DFT results

With r²SCAN+rVV10, we obtain for the KIn3Cl6 (101) surface [Pmc21, #26] (remark: perhaps lowered by a distortion) a surface energy of 0.1 J/m2.